Computed values

Calculations on the Sb_Se defect in Ge4 S3 Se1 (P1̄, #2) (an ordered alloy) with DD-RSH-CAM yield a shortest Sb–S bond length, q = +1 of 2.60 Å, an off-center displacement of Sb (charge state +1) of 0.63 Å, a shortest Sb–Ge bond length, q = 0 of 2.70 Å, an off-center displacement of Sb (charge state 0) of 0.06 Å, a shortest Sb–Ge bond length, q = -1 of 2.68 Å and an off-center displacement of Sb (charge state -1) of 0.16 Å.